Computed values

Crystal & Symmetry & System & Theory & Remark & Result \\
\hline
α-cristobalite SiO$_2$(101) with 4.9 Q3 silanols (single Si-OH) per nm² & - & reaction O-GaEt2* + O3 → O-GaEt(CH2CH2-OOOH)* (oxidant's insertion; following O-H* + GaEt3 → O-GaEt2* + C2H6; the grafted Ga is bonded to one O and one OH of the surface), 1.63 nm² slab cell & RPBE//r²SCAN+rVV10 & not checked against measurements; an electron probably moves on adsorption; the surface has already gained unpaired spins & ΔE$_{ads}$ before reaction (negative if bound) -0.59 eV \\
reaction Ni(CH3CH(CH2)NCHCHNCH(CH3)CH3)(iPr-dad)* → Ni(iPr-dad)* + CH3CH(CH2)NCHCHNCH(CH3)CH3* on Al-terminated NiAl(100) & - & iPr-dad: 1,4-diisopropyl-1,4-diazabutadiene & harmonic transition-state theory on rev-vdW-DF2 & this method missed its lab check on barriers; the saddle has no imaginary mode on a rigid slab; DFT didn't follow the whole path & 200 °C forward rate constant, log10(k/s⁻¹) 4.4; 300 °C forward rate constant, log10(k/s⁻¹) 5.9; 400 °C forward rate constant, log10(k/s⁻¹) 6.9; log₁₀(k_−1/s⁻¹), reverse step, per site with θ = 1 for each reacting adsorbate, T = 300 °C -4.5 \\
rocksalt magnesium monoxide & - & Ga-vacancy pair (GaMg–VMg), charge +1, spin 1, about C2v symmetry, nucleus: Mg with 6 O at 2.01 to 2.23 Å, 2.23 Å from the atom with the most spin, mean of 2 alike & HSE06 hybrid DFT & the isotropic part lacks core polarization & magnesium-25 hyperfine interaction along the principal axis of weakest coupling 1.97 MHz; magnesium-25 hyperfine interaction along the principal axis of second-strongest coupling 3.24 MHz; largest-magnitude ²⁵Mg A-tensor eigenvalue 3.24 MHz \\
thermal ALD of Ni2Al3 on Al-terminated Ni2Al3(10-11) from Ni(Me-amd)2, then AlH3(N(CH3)3) & - & doses: 10 Pa for 2 s then 100 Pa for 10 s, with 5 s purges, Me-amd: N,N'-dimethylacetamidinate & a mean-field microkinetic model on rev-vdW-DF2 (worse than guessing on published processes) & this model missed its lab check; growth from the precursor alone may be false; the precursor already loosens a ligand as it lands; the model has no sink for the precursor's carbon, so any that stays limits growth; saturation is unsure, as dense layers rebuild the surface; by-products leave only because the model's crowding weakens their binding; unlimited, CVD-like growth from an endless supply of gas, off the film's composition, with solid C favoured; the co-reactant alone keeps depositing its own metal; not yet steady & net Al gain per ALD cycle at a substrate temperature of 300 °C 0.00 atoms/nm²; net Ni gain per ALD cycle at a substrate temperature of 300 °C 1800 atoms/nm² \\
intermediate on the aqueous HO$_2$⁻ oxidation pathway for the Si-Ge bond of the Si(GeH$_3$)(OH)$_2$-GeH$_3$ cluster representing SiGe & - & 6 further explicit waters, etchant at 1 mol/L, multistep oxidation; at this point: adduct & B3LYP-D4/C-PCM & - & internuclear distance of the scissile Si–Ge bond to the leaving group 2.438 Å \\
Ti2AlN & P63/mmc & Bi on Ti's site & optB86b-vdW on r²SCAN geometries & not checked against measurements & Bi impurity formation energy, referenced to bulk Bi and bulk Ti 4.73 eV \\
amorphous In-Ga mixed oxide with a molar In-to-Ga ratio of 2:1 & - & In atom (bonded to 6 O; 3.89 Å from the defect) at an O vacancy (charge 0; the missing O was bonded to 2 In and 1 Ga; nearest metals Ga at 1.5 Å, In at 1.9 Å, In at 2.4 Å, In at 3.2 Å and Ga at 3.3 Å) & r2SCAN meta-GGA & not checked against measurements; a learned potential made the glass; with the core hole its sign may differ & In 1s XPS binding energy shift (initial-state approximation) referenced to the mean of all In sites in the defect-free film 0.26 eV; change in the atom's initial-state In 1s binding energy on introducing the defect -0.13 eV \\
isolated C atom on free-standing pristine single-layer 1H-MoS$_2$ & - & - & rev-vdW-DF2 on r²SCAN+rVV10 geometries & barely checked against measurements; a lower state that displaces an atom of the sheet isn't counted & adsorption energy E$_{ads}$ at the most favourable site (referenced to the free atom, positive means bound) 3.13 eV \\
Ti(N(CH3)2)3Cp adsorbed on N/Ti-terminated TiN(100) & - & - & detailed balance with unit sticking on optB88-vdW//rev-vdW-DF2 & the same calculation in rev-vdW-DF2 missed its lab check on binding energies & log10(k$_d$/s⁻¹) for desorption at 200 °C 8.2; log10(k$_d$/s⁻¹) for desorption at 300 °C 10.6; log10(k$_d$/s⁻¹) for desorption at 400 °C 12.2 \\
aluminium & Fm$\bar{3}$m, #225 & B_i-N_i defect pair, pair at 4.38 Å in a cell of 108 lattice sites, no bridging host atoms, 6 Al in the first shell of B, 4 in that of N & PBEsol on rescaled r²SCAN geometries & not checked against measurements & binding energy (positive for attraction) -0.031 eV \\
wurtzite gallium mononitride & - & Ca-Sn pair (CaGa–SnGa), charge +1, spin 1/2, about C1 symmetry, nucleus: N with 4 Ga at 1.92 to 1.96 Å, 2.87 Å from the atom with the most spin & HSE06 hybrid DFT & - & N$_p$↑ − N$_p$↓ in the atom's PAW sphere 0.045 electrons \\
alpha-quartz GeO2 & P3121 & N on O's site, net spin 1 μB at charge +2 and 2 μB at charge +1, in a metastable form at charge +1 & DD-r²SCAN & it has rearranged away from the named sites; the same atoms are lower as another defect; from an extrapolated curve; such barriers missed their lab check, and real ones can be far lower & classical barrier for electron capture at charge state +2 (configuration-coordinate diagram) 0.79 eV \\
H interstitial defect near the Si$_3$N$_4$–GaN(1$\bar{1}$00) interface & - & 0.0 Å into GaN from interface 2, bonded to 1 N in charge state +1 and to 1 Si in charge state -1 & HSE06 hybrid DFT & one site in one model; shallow levels aren't counted; its depth differs with its charge & equilibrium defect charge state across the full band gap of GaN 1 e \\
adsorbate-free Cu(100) & - & band of the symmetric C-H stretch of CH3 bonded to N (2 modes per cell) at the reacting site after the step SiMe3(NMe2) → SiMe3* + NMe2*, lateral cell size 1.0 nm² & rev-vdW-DF2 & the product may have lower forms & mean bond length ⟨r⟩ of the stretching bonds 1.110 Å \\
slab model of the orthorhombic Pbcn Hf$_{0.5}$Zr$_{0.5}$O$_2$ (101) surface (free-standing, 8 cation layers) & - & indices based on a 4.9 × 5.7 × 5.2 Å unit cell, layered Hf/Zr ordering, 3 adsorbed H$_2$O per face, 41 Å² surface cell & r²SCAN on r²SCAN+rVV10 geometries & not checked against measurements; sensitive to the arrangement of H & vacuum-level difference ΔE$_{vac}$ between the two sides (absolute value) 0.01 eV \\
Sr-substituted m-phase Hf$_{0.25}$Zr$_{0.75}$O$_2$ (P21/c) with a Sr cation fraction of 3.12% and a compensating O-vacancy fraction of 1.56% & - & zero stress, one Zr$_{24}$Hf$_7$SrO$_{63}$ special quasirandom structure (SQS) & DFT-LDA & not checked against measurements & total energy relative to the ferroelectric orthorhombic phase (Pca21) -28.2 meV per formula unit \\
(111)-oriented polar orthorhombic Hf$_{0.5}$Zr$_{0.5}$O$_2$ (space group Pca2_1) between short-circuited (0001)-oriented ruthenium electrodes & - & film 6 cation planes thick, ordered alloying, hcp Ru at the film's in-plane lattice constant, sharp monodomain, cubic fluorite reference for P, Nb monolayer substituting the top electrode's film-side first plane, polarization pointing from the top interface toward the bottom & r²SCAN+rVV10 & not checked against measurements & n-type barrier-height shift at the top interface compared with the unmodified one -0.85 eV \\
galena (lead sulphide) & Fm$\bar{3}$m, #225 & Hf dopant on a Pb site (HfPb), μ$_i$ = μ$_i$(pure element) for every species & HSE06 hybrid DFT & a hybrid suits this metal reservoir poorly; not checked against measurements & E$_{form}$ (E$_F$ at midgap) -3.22 eV; q minimizing the formation energy E$_f$(q) at E$_F$ = E$_g$/2 above the VBM 2 e; formation energy at the VBM for charge state +2 -4.02 eV \\
amorphous In-Zn oxide (In:Zn = 5:1) & - & In atom (bonded to 5 O and 1 H; to 5 O without the defect; 2.04 Å from the defect) at interstitial H (charge -1; as H on metal; nearest metals In at 1.9 Å, In at 2.0 Å, In at 2.8 Å, Zn at 3.0 Å and In at 3.2 Å) & r2SCAN meta-GGA & such values missed their lab check, which had only other elements; a learned potential made the glass; usually not the lowest form at this charge; includes a lasting rearrangement of the glass & C_Q (e²qQ/h) of ¹¹⁵In 159 MHz; quadrupolar asymmetry 0.18 \\
otherwise clean AlSb(110) & - & reaction C(CH3)3* → H* + CH2C(CH3)2(g) (β-hydride elimination; the group's β H atom goes to a surface Sb atom that is bonded to its site) at two bonded surface atoms (Al-C(CH3)3 and bare Sb), 1.61 nm² cell & transition-state theory on HSE06-D3(BJ)//r²SCAN+rVV10 & not checked against measurements; a lower path may exist & log10 of the rate coefficient for crossing the barrier, in s⁻¹, at 400 °C 0.6; log10 of the rate coefficient for crossing the barrier, in s⁻¹, at 550 °C 2.9; log10 of the rate coefficient for crossing the barrier, in s⁻¹, at 700 °C 4.5 \\
Br/Mo(100) with 15.2 Br atoms nm⁻² adsorbed on the originally clean surface & - & reaction 1/2 Br2(g) → Br(surface), lateral cell area of 0.79 nm² & RPBE//r²SCAN+rVV10 & r2SCAN+rVV10 missed its lab check; a rebuilt layer, which a real surface needn't reach; its electronic state is in doubt; r2SCAN+rVV10's magnetism here may be an artefact & mean ΔE$_{rxn}$ from zero up to this coverage -1.30 eV; coverage-averaged reaction energy, 10.1 nm⁻² → this coverage -0.30 eV \\
aqueous OH⁻ attack on the Si-H bond of SiH(SiH$_3$)$_2$-H, a cluster model of silicon, in the presence of N(CH$_3$)$_4$⁺ & - & microsolvated by 3 additional H2O, c(preassociated etchant) = 1 mol/L, associative path & ωB97M-V/SMD//B3LYP-D4 & this method missed its lab check; the change with temperature is unreliable; rough, as its top isn't a saddle & lg(k/s⁻¹) per bond from Eyring theory at 80 °C and c(preassociated etchant) = 1 mol/L 1.8 \\
adsorbate-free Pt(111) & - & surface Pt atom (bonded to H and 9 Pt; level with the adsorbate-free surface's top heavy atom; one of 5 alike) beside reacted AsH3 (split into As (on Pt) and 3 × H (on Pt)), adsorbed at an areal density of 0.94/nm² & r²SCAN+rVV10 & other products may be lower & platinum–hydrogen bond length 1.85 Å; lower end of the Pt–Pt bond-length range 2.72 Å; longest Pt–Pt bond length 2.84 Å \\
gas-phase dissociative electron attachment e⁻ + SbMe2(OiPr) → SbMe(OiPr)⁻ + CH3 & - & - & r²SCAN-D4//ωB97X-D3(BJ) & not checked against measurements & thermodynamic energy threshold E$_{thr}$ at 0 K 1.37 eV \\